Calculated properties

A surface Co atom (bonded to 9 Co, and to Al of the adsorbate; level with the adsorbate-free surface's top heavy atom; one of 3 alike) beside reacted AlMe2Cl (split into CH3Al (on Co), CH3 (on Co) and Cl (on Co)) on bare Co(0001) (coverage 1.19 per nm²) was studied in r2SCAN on r2SCAN+rVV10 geometries (remark: other products may be lower), where its Bader atomic charge q(Co) in the electronic ground state equals -0.40 e, its final-state partial charge on Co from Bader analysis, including the charge of the core hole equals -0.39 e, its local spin magnetic moment on Co in the ground state equals 1.70 μ_B and its local spin magnetic moment on Co in the core-hole state equals 0.39 μ_B. Within r2SCAN on r2SCAN+rVV10 geometries, a surface Co atom (bonded to 7 Si, and to Si of the adsorbate; 0.4 Å below the adsorbate-free surface's top heavy atom) beside intact adsorbed SiH2(NEt2)2 on bare CoSi2(111), ending in a Si-Co-Si trilayer (coverage 0.91 per nm²) (remark: partly dissociated, with a bond stretched by over 18%; at best metastable, as a reacted form is lower) is found to have a Bader atomic charge q(Co) in the electronic ground state of -1.10 e and a final-state partial charge on Co from Bader analysis, including the charge of the core hole of -0.83 e.